First-principles data

the C-doped Σ11(113)[1-10] symmetric tilt grain boundary in bcc Mo (1.01 solute atoms per nm²) was studied in r²SCAN (remark: this method missed its lab check), where its solute segregation energy from its most stable site in bulk Mo to the most favourable segregation site (negative for exothermic segregation) equals -3.07 eV.